Q: What does HSE06 give for RbCrSe2 [R-3m]?
A: The calculated direct gap E$_g$^dir is 2.13 eV.

Q: What does HSE06 give for orthorhombic Na$_2$Ta$_2$O$_5$F$_2$ [#46]?
A: The calculated direct gap E$_g$^dir is 4.99 eV and the calculated E$_g$^SOC is 4.72 eV.

Task: estimate the HSE06 result for orthorhombic HoO(IO$_3$) [#29] (remark: 4f levels left out).
Answer: calculated direct gap E$_g$^dir 4.12 eV

Q: What does HSE06 give for monoclinic La$_4$BiO$_4$(SO$_4$)(OH)S$_2$ [#6]?
A: The calculated direct gap E$_g$^dir is 1.92 eV.

Q: What does HSE06 give for TaSeF3 [Cmc21]?
A: The calculated direct gap E$_g$^dir is 2.94 eV.

Q: What does HSE06 give for Sr3Ca2SnS6 [P1]?
A: The calculated direct gap E$_g$^dir is 2.74 eV.

Q: What does r²SCAN give for thortveitite-type scandium pyrogermanate?
A: The calculated direct gap E$_g$^dir is 5.17 eV.

Q: What does r²SCAN give for tetragonal Li$_2$BeSiO$_4$ (lithium beryllium silicate) [#121]?
A: The calculated direct gap E$_g$^dir is 6.58 eV.